{"formula": "a-HfO2 slab with 6.7 surface OH per nm²", "case": "reaction [C8H11O2Si]* + HfCp(NMe2)3 → NMe2* + [C8H11O2Si]Hf(C5H5)(NMe2)2* (HfCp(NMe2)3 = (cyclopentadienyl)tris(dimethylamido)hafnium) at a full inhibitor layer of trimethoxy(phenyl)silane (bound by SiPh(OMe)3 + H* → SiC8H11O2* + CH4O; 2.5 per nm²), at a gas pressure of 10 Pa, in a 1.19 nm² simulation cell", "xc": "transition-state theory on HSE06-D3(BJ)//r2SCAN+rVV10", "remark": "not checked against measurements; from a constrained structure, not a true saddle; one patch of a glass that a learned potential made; the final products' energy is unknown; with estimated vibrations", "lg(r_net / s⁻¹) per site, competing pathways excluded, T = 150 °C": -48.5, "lg(r_net / s⁻¹) per site, competing pathways excluded, T = 250 °C": -40.6, "lg(r_net / s⁻¹) per site, competing pathways excluded, T = 350 °C": -35.3}